Simulation summary

Calculations on ScIn$_{3}$N$_{4}$ in No. 215 with LDA (VWN) (remark: doubtful: it includes the strain energy of another functional's geometry) yield an InN–ScN mixing energy (F$\bar{4}$3m endmembers as reference) of 10.25 meV/atom.